Simulation summary

According to harmonic transition-state theory on rev-vdW-DF2, the reaction Ru(cod)(CO)3* → Ru(cod)(CO)2* + CO* on Ru(0001) precovered with 1.3 cod per nm² (1.59 nm² cell, cod: 1,5-cyclooctadiene) (remark: this method missed its lab check on clean surfaces' barriers; no saddle, as the path falls straight to the products; may be too fast, as any rise to the separated fragments isn't counted) has a log10 of the reaction probability per collision from the gas (300 °C, if the layer doesn't block it) of 0.0.
According to harmonic transition-state theory on rev-vdW-DF2, the reaction MoCp(CO)2(NO)* → MoCp(CO)(NO)* + CO* on Mo(321) precovered with 10.8 H per nm² (surface cell area 1.67 nm²) (remark: this method missed its lab check on clean surfaces' barriers; may be too fast, as any rise to the separated fragments isn't counted) has a log10 of the reaction probability per collision from the gas (300 °C, if the layer doesn't block it) of 0.0.